Calculated properties

Sc2TeO6 in P42/mnm by r2SCAN -> calculated density 4.90 g cm⁻³, formation energy with respect to competing phases 11 meV/atom, atomisation energy per atom 5.73 eV/atom
Sr₃Ni₂O₆ in R3̄c, no. 167 by r2SCAN+U -> atomic volume 12.7 Å³ per atom